DFT results

DFT-HSE06 run on α-alumina (R-3c), interstitial H atom (H_i), charge 0, spin 1/2, about S6 symmetry (remark: this charge is never the stable one) finished: net spin on all the Al atoms = 0.02 electrons, net spin on all the H atoms = 0.66 electrons, net spin on all the O atoms = 0.32 electrons
DD-PBE0 on HSE06 geometries run on wurtzite aluminum nitride (P63mc), H–C defect pair (H_i–C_N), charge +1, spin 1/2, about Cs symmetry finished: net spin on all the Al atoms = 0.09 electrons, net spin on all the C atoms = 0.56 electrons, net spin on all the H atoms = 0.06 electrons, net spin on all the N atoms = 0.30 electrons